Computed values

| Formula | Space group | Method | Result |
|---|---|---|---|
| SrZr4N5 | R-3m | PBEsol | density 6.84 g/cm³; ΔE vs. competing phases 6 meV per atom; N(E_F) 0.29 per eV per atom |
| OsPt2 | Immm | r2SCAN | density 21.73 g/cm³; ΔE vs. competing phases 159 meV per atom; cohesive energy 6.33 eV atom⁻¹; N(E_F) 1.26 per eV per atom |